First-principles data

crystal	space group	functional	energy of formation [eV per atom]
Zn5SnSe2Te4	P3m1, No. 156	PBEsol	-0.37